Calculated properties

According to HISS, a Si dangling bond (backed by two Si and one O) near the interface of HfSiO4 on Si(001) (0.7 Å into the Si from interface 1, the upper (001) face of Si against HfSiO4, total charge -1, reaction: Si-H + H in a bond of the channel → bare Si + H2) (remark: one path at one site in one model; the bonds that change differ from those named; the reactants have a lower arrangement; the same calculation in HSE06 missed its lab check) has an energy of the initial state relative to the neutral dangling bond alone, H2 in the gas and an electron at the conduction edge of Si of -0.45 eV.